- B$_{2}$PAs in P-4m2: MACE-MPA-0 (machine-learned potential) formation energy -0.21 eV/atom
- Rb2K3AgO2Te in Pmm2, +3% biaxial strain in the (100) plane, other dimensions held: r2SCAN energy relative to the unstrained cell 9.651 meV/atom, mean in-plane stress, positive in tension 1.492 GPa